Within binary-encounter-Bethe (BEB) theory on G0W0 levels//ωB97X-D3(BJ), gaseous LuOCl (name: chlorooxolutetium) (remark: not checked against measurements) is found to have a peak total electron-impact ionization cross section of 10.5 Å² and an electron energy at the peak of the ionization cross section of 80 eV.